Crystal & System & Method & Remark & Result \\
\hline
bare Ir(111) surface & C atom (bonded to H and 2 C, and to Ir of the surface; one of 3 alike) of intact adsorbed HfCp(NMe2)3, surface coverage 0.98 nm⁻² & r2SCAN+rVV10 & partly dissociated, with a bond stretched by over 18% & bond length d(C-H) 1.10 Å; d_C-C 1.51 Å; C–Ir bond length to the surface 2.10 Å; vertical position with respect to the top non-H surface atom prior to adsorption 2.0 Å \\
(101) surface of α-cristobalite SiO2 with a single-silanol density of 4.9 nm⁻² & C atom (in C3H9O5Si; bonded to 3 H and O; one of 3 alike) of the adsorbed product of the step O-SiMe(OMe)2* + O3 → O-Si(OMe)2(OOOMe)* (earlier: SiMe(OMe)3 binds at O-H and loses OMe as MeOH), surface coverage 0.61 nm⁻² & r2SCAN+rVV10 & the product may have lower forms & bond length d(C-H) 1.09 Å; bond length d(C-O) 1.44 Å; vertical position with respect to the top non-H surface atom prior to adsorption 2.3 Å \\
amorphous HfO2 surface with OH at an areal density of 6.7 nm⁻² & C atom (bonded to 3 H and Si) of intact adsorbed SiMeCl3, surface coverage 0.84 nm⁻² & r2SCAN+rVV10 & one small patch, and a learned potential made the glass; at best metastable, as a reacted form is lower; a bond of the surface opens & bond length d(C-H) 1.09 Å; bond length d(C-Si) 1.85 Å; vertical position with respect to the top non-H surface atom prior to adsorption 1.2 Å \\